First-principles data

Within DFT (PBEsol), Si on the As site in CuZnAs [Cmc2₁] (substituted fraction x = 1/8) is found to have a DOS within ~0.4 eV of EF of 0.119 states/eV per atom. Within DFT (PBEsol), KZn4Bi3 [R-3m] is found to have a DOS within ~0.4 eV of EF of 0.208 states/eV per atom. Within r2SCAN+D3(BJ), neutral F at an interstitial site in AuAsO₃ [C2/m] (30-atom supercell, referenced to the pure elements) is found to have a ΔEf of -0.4 eV. Cd on the Ti site (next to 9 Pd and 5 Ti) in Ti₃Pd₅ [P4/mmm] (8.33% Cd-doped) was studied in DFT (r2SCAN), where its lattice parameter a equals 3.267 Å, its unit cell dimension c equals 11.56 Å, its mean dopant–neighbour distance over the 14 closest atoms equals 2.974 Å and its per-atom volume change ΔV/V0 equals 0.497 %. Within DFT (r2SCAN), the BeH₂(1 1 0) surface [I-42d] (11.1-Å-thick slab) is found to have a surface energy of 1.0 J/m^2. The (001) surface of TiV3 [Cmcm] (4.2 Å film) was studied in r2SCAN+rVV10, where its computed E_gap equals 0.0 eV. Within DFT (r2SCAN), a neutral Ti vacancy (15-fold site) in Ti6Ni7 [R-3m] (52-atom cell) is found to have an average nearest-neighbor outward relaxation at the defect site of -0.022 Å and a maximum change in position of a host atom of 0.152 Å. Within DFT (r2SCAN), the Ga₇Al₃(1 0 0) surface [C2/m] (22.2-Å-thick slab) is found to have an E_vac − EF of 4.2 eV. Within DFT (r2SCAN), AcLaTl₂Te₃Se [Pm] is found to have an E_f of -1.4 eV per atom. Within DFT (r2SCAN), Au on the In site in Ag₉ZnIn₂ [P4/mmm] (substituted fraction x = 1/4) is found to have a DOS within ~0.4 eV of EF of 0.274 states/eV per atom. Ga on the Sn site (site 1 of 2) in SnGe₅ [P3m1] (substituted fraction x = 1/8) was studied in DFT (r2SCAN), where its lattice parameter a equals 4.087 Å, its unit cell dimension c equals 20.31 Å, its mean dopant–neighbour distance over the 4 closest atoms equals 2.440 Å and its per-atom volume change ΔV/V0 equals -1.450 %. Within optB88-vdW, the SrPt₄Ga₂(0 0 1) surface [P4₂/mnm] (6.0-Å-thick slab) is found to have a DOS within ~0.2 eV of EF of 0.520 states/eV per atom. As on the Si site (site 2 of 2) in CaSi₃ [I4/mmm] (substituted fraction x = 1/48) was studied in HSE12, where its DOS within ~0.4 eV of EF equals 0.240 states/eV per atom. Within DFT (PBEsol), the (100) surface of CoPdNi [C2/m] (5.3 Å film) is found to have a computed E_gap of 0.0 eV. Within PET-OMAD-S (machine-learned potential), Ta₃Mo [P2₁/m] is found to have an E_f of -0.1 eV per atom. Within hybrid DFT (HSE06), Ga on the B site in ZrFe₃B₂ [P6/mmm] (substituted fraction x = 1/12) is found to have a DOS within ~0.4 eV of EF of 0.431 states/eV per atom, a near-EF spin polarization of 7.16 %, a M_tot per cell of 41.52 Bohr magnetons and a largest local magnetic moment (spin contribution) of 2.693 Bohr magnetons. Within hybrid DFT (HSE06), MgCu2GeSe4 [I-42m] is found to have a computed lowest direct bandgap of 1.277 eV. A neutral Pb vacancy in K2PbZrTe4 [P2/m] (32-atom cell, from the pure elements) was studied in r2SCAN+rVV10 (remark: doubtful), where its ΔEf equals 2.7 eV. CsFeGaF₆ [P312] was studied in r2SCAN+rVV10 (remark: doubtful: it includes the strain energy of another functional's geometry), where its E_f equals -2.8 eV per atom. A neutral vacancy on the Al sublattice (site 2 of 2) in Y₄Al₂O₉ [P2₁/c] (60-atom supercell) was studied in hybrid DFT (HSE06), where its average nearest-neighbor outward relaxation at the defect site equals 0.038 Å and its maximum change in position of a host atom equals 0.505 Å. Within Stillinger-Weber (force field), Cd₄HgSeTe₄ [Imm2] (remark: without LO-TO splitting) is found to have a highest phonon wavenumber at q = 0 (without LO–TO splitting) of 224 cm⁻¹. the Mg₂Rh₃Ge₂(10-11) surface [R-3m] (3.6-Å-thick slab) was studied in hybrid DFT (HSE06) (remark: doubtful: it includes the strain energy of another functional's geometry), where its surface energy equals 1.6 J/m^2. Within hybrid DFT (HSE06), KHg4BiAs2 [P4mm] (remark: doubtful: it includes the strain energy of another functional's geometry) is found to have an E_f of 0.0 eV per atom. Sb on the S site (2-fold site) in a sheet of Sn₂S₃ (substituted fraction x = 1/18) was studied in rev-vdW-DF2 (remark: doubtful: it includes the strain energy of another functional's geometry), where its substitution energy equals 1.6 eV.